At the r2SCAN level, VCoPt$_6$ (space group P4/mmm) shows an abs(C$_Q$) for Co of 46.2 MHz and a highest Co NQR frequency of 9.90 MHz.

According to r2SCAN, NbRh$_2$Au (space group Pmmn) has a Nb 4d electron count per atom (filled states) of 4.1, a mean energy of the filled niobium 4d states measured from the Fermi level of -3.01 eV, a Rh 4d electron count per atom (filled states) of 8.3, a mean energy of the filled rhodium 4d states measured from the Fermi level of -2.70 eV, an Au 5d electron count per atom (filled states) of 9.5 and a mean energy of the filled gold 5d states measured from the Fermi level of -5.37 eV.